Computed values

* Ru(MeCp)2 adsorbed on Ru(0001) precovered with 7.5 CO per nm², 1.59 nm² cell: rev-vdW-DF2 Bader charge on the adsorbate (net) 0.40 e, change in work function due to adsorption -1.37 eV, largest harmonic frequency of the adsorbed species 3148 cm-1
* SiH4 adsorbed on Si-terminated TaSi2(10-12) precovered with 3.9 N(CH3)2 per nm², 1.53 nm² cell: rev-vdW-DF2 (remark: the layer rearranges into a higher form than its reference, and a lower one may exist) nearest-neighbour distance from adsorbate Si to surface Si 2.61 angstrom, minimum adsorbate–surface Si–Ta distance 2.65 angstrom, minimum adsorbate–surface H–Ta distance 1.86 angstrom, longest Si-H bond length in the adsorbate 1.77 angstrom
* amorphous In-Ga-Zn-O (In:Ga:Zn = 2:3:1), H atom (of a hydroxyl; nearest O at 0.986 and 2.04 Å; its O has In at 2.14 Å (which has 5 O), In at 2.37 Å (6 O), In at 2.43 Å (5 O)) at interstitial H (charge +1; as a hydroxyl; nearest metals In at 2.5 Å, In at 2.6 Å, In at 2.8 Å, In at 2.9 Å and Ga at 3.1 Å): LAK on r2SCAN geometries (remark: such values missed their lab check, which had only other elements; a learned potential made the glass) ²H quadrupole coupling C_Q (eQV_zz/h) 0.234 MHz, asymmetry η$_Q$ of the quadrupole coupling tensor 0.04
* hafnium zirconate (HfZrO$_4$) (space group No. 7), gold replacing hafnium (Au$_\text{Hf}$), net spin 1 μB at charge -4 and 0 μB at charge -5, in a metastable form at charge -4: HISS (remark: one charge is never the lowest (negative U); it has rearranged away from the named sites; an unsure charge correction; such values missed their lab check) spectral width of the emission at T = 0 K (e⁻ capture, initial q = -4) 0.48 eV
* a-Ga-Zn-O (cation ratio Ga:Zn = 1:2), Zn atom (bonded to 5 O at 1.99 to 2.13 Å), defect-free, quenched sample 3: r2SCAN with semicore states (remark: such values missed their lab check; a learned potential made the glass) ⁶⁷Zn quadrupolar coupling constant C_Q -10.5 MHz
* an N dangling bond (backed by three Ga) with added F near the interface of SiO2 on the polar faces of Al0.25Ga0.75N, 1.1 Å into the Al0.25Ga0.75N from interface 2, the N face, (000-1), of Al0.25Ga0.75N against SiO2: TASK (remark: one site in one model; shallow levels aren't counted; a lower structure may be missing; the passivant doesn't stay bonded at the defect; the defect moves or rebonds away from this site; the carrier is trapped on other atoms nearby) equilibrium trap charge state with the Fermi level at E$_v$ of Al$_{0.25}$Ga$_{0.75}$N 1 e, q (E$_F$ at Al$_{0.25}$Ga$_{0.75}$N CBM) -2 e
* hafnium(IV) oxide (HfO$_2$) (space group No. 29), oxygen self-interstitial (O$_\text{i}$), net spin 1 μB at charge -1 and 0 μB at charge -2: DFT-r2SCAN (remark: one charge is never the lowest (negative U); such barriers missed their lab check, and real ones can be far lower) E$_b$,n (classical, CC diagram, q = -1 before capture) 0.66 eV
* α-SiO$_2$ (cristobalite) (101) functionalized with 4.9 OCH$_3$ groups per nm², etch step (*O)3Si(OCH3) + HCl(g) → (*O)3SiCl + CH3OH(g) (HCl replacing OCH3), 1.63 nm² cell: r2SCAN+rVV10 calculated energy gap E$_g$ of the thin slab with its surface states prior to the reaction 6.24 eV, calculated band gap of the thin slab at the transition state, including surface states 5.83 eV, calculated electronic gap of the thin product slab (surface states included, no gas-phase products present) 6.23 eV